Simulation summary

Formula	Symmetry	Case	Method	Median optical excitation energy [eV]
KO₂I	C2/c	-	r2SCAN	7.727
YAlTa2O8	P2	-	r2SCAN	9.218
Cd₂MgWO₆	P2₁/c	lattice fixed to that of Ca₂MgWO₆	PBEsol	5.045
WMo₃S₂Se₆	P3m1	-	r2SCAN+D3(BJ)	3.976